First-principles data

r2SCAN run on wurtzite GaN in P6₃mc, hexagonal, interstitial Ir atom, charge state -1 (remark: such values missed their lab check) finished: initial-state N 1s core-level shift (CLS) in binding energy vs. pristine bulk, mean over 2 atoms 3.5 Å from the defect centre = -0.26 eV
r2SCAN run on c-BN, defect pair of C on the B site and Mg on the B site, charge state -2 (remark: such values missed their lab check) finished: ΔEB(N 1s) w.r.t. perfect bulk (initial-state approx., 1 atom, 2.7 Å from defect center) = -0.64 eV, ΔEB(N 1s) w.r.t. perfect bulk (initial-state approx., 1 atom, 2.9 Å from defect center) = -2.53 eV, ΔEB(N 1s) w.r.t. perfect bulk (initial-state approx., 1 atom, 3.0 Å from defect center) = -1.23 eV, ΔEB(N 1s) w.r.t. perfect bulk (initial-state approx., 1 atom, 3.5 Å from defect center) = -1.08 eV, ΔEB(N 1s) w.r.t. perfect bulk (initial-state approx., 1 atom, 4.7 Å from defect center) = -2.48 eV
r2SCAN run on wurtzite AlN in P63mc, Ga on Al's site next to Ge on Al's site, charge -1 (remark: such values missed their lab check) finished: ΔEB(N 1s) w.r.t. perfect bulk (initial-state approx., 1 atom, 4.6 Å from defect center) = -0.97 eV, ΔEB(N 1s) w.r.t. perfect bulk (initial-state approx., 1 atom, 5.1 Å from defect center) = -0.96 eV, ΔEB(N 1s) w.r.t. perfect bulk (initial-state approx., 1 atom, 5.6 Å from defect center) = -0.94 eV